Simulation summary

r²SCAN run on Ba2Pd4InSn3 [#21], substitutional gold on the palladium site (site 2 of 3), 1 in every 12 substituted finished: electronic density of states near the Fermi level (within about 0.4 eV) = 0.559 states/eV per atom
HSE12 run on C15 TiCo2 finished: electronic density of states near the Fermi level (within about 0.4 eV) = 0.786 states/eV per atom
BEEF-vdW run on RhPd4 [R-3m], neutral Pd vacancy (next to 12 Pd), 35-atom cell finished: electronic density of states near the Fermi level (within about 0.4 eV) = 1.711 states/eV per atom
PBEsol run on Y3Zn2Ga4 [#12], substitutional indium on the gallium site (next to 2 Ga and 1 Zn), 1 in every 12 substituted finished: electronic density of states near the Fermi level (within about 0.4 eV) = 0.498 states/eV per atom
MGGAC run on PdNi2Si2 [#127], neutral palladium on the nickel site, 30-atom host supercell finished: electronic density of states near the Fermi level (within about 0.4 eV) = 0.165 states/eV per atom
PBEsol run on Au12Ag3Al [P4/mmm], Hg substituting for Au (site 2 of 5), 1 in 24 finished: electronic density of states near the Fermi level (within about 0.4 eV) = 0.293 states/eV per atom
PBEsol run on CmSe2 [#129] finished: electronic density of states near the Fermi level (within about 0.4 eV) = 0.238 states/eV per atom, maximum atom-resolved spin moment = 6.649 μB
PBEsol run on LaY2ScP4 [P2/m], Sn substituting for P (next to 1 La, 2 Sc and 3 Y), 1 in 16 finished: electronic density of states near the Fermi level (within about 0.4 eV) = 0.256 states/eV per atom
PBEsol run on CeZn2Al2 [#139], substitutional cadmium on the zinc site, 1 in every 10 substituted finished: electronic density of states near the Fermi level (within about 0.4 eV) = 2.058 states/eV per atom, spin polarization around the Fermi energy = 51.95 %, total magnetic moment per cell = 3.404 μB, maximum atom-resolved spin moment = 0.625 μB
optPBE-vdW run on Sc4Co15NiAl4 [#160] finished: electronic density of states near the Fermi level (within about 0.4 eV) = 1.215 states/eV per atom, spin polarization around the Fermi energy = -42.62 %, maximum atom-resolved spin moment = 1.005 μB
r²SCAN run on BaCuCrAs2 [#119], neutral chromium on the copper site, 25-atom host supercell finished: electronic density of states near the Fermi level (within about 0.4 eV) = 0.397 states/eV per atom, spin polarization around the Fermi energy = 96.82 %, total magnetic moment per cell = 20 μB, maximum atom-resolved spin moment = 3.376 μB
r²SCAN run on CsCl-type cobalt aluminide, substitutional platinum on the cobalt site, 1 in every 16 substituted finished: electronic density of states near the Fermi level (within about 0.4 eV) = 0.520 states/eV per atom
r²SCAN run on RuRhTe4 [#14], neutral tellurium vacancy (next to 2 Rh, 1 Ru and 1 Te), 24-atom host supercell finished: electronic density of states near the Fermi level (within about 0.4 eV) = 0.376 states/eV per atom
PBEsol run on Sc2Ru3Ni [#166] finished: electronic density of states near the Fermi level (within about 0.4 eV) = 0.834 states/eV per atom
PBEsol run on La2Ni4GeSi3 [#115], neutral silicon vacancy (5-fold site), 30-atom host supercell finished: electronic density of states near the Fermi level (within about 0.4 eV) = 0.613 states/eV per atom
HSE06 run on tungsten diarsenide [#12], substitutional bromine on the arsenic site (6-fold site), 1 in every 24 substituted finished: electronic density of states near the Fermi level (within about 0.4 eV) = 0.305 states/eV per atom